Crystal  Space group  System  Theory  Remark  Result
In2NP  P3m1  -  rev-vdW-DF2  -  volume 21 A^3/atom
hexagonal FeTe2  P6_3/mmc  -  DFT (r2SCAN)  -  net magnetic moment μ 0.7 μB per atom
Ti3Mo3Co7  R3m  -1.5% biaxial strain in the (11-20) plane  DFT (PBEsol)  doubtful  strain energy 8.792 meV per atom
tetragonal BaZn2B2  I4/mmm  -  PET-OMat-S (machine-learned potential)  -  volume 17 A^3/atom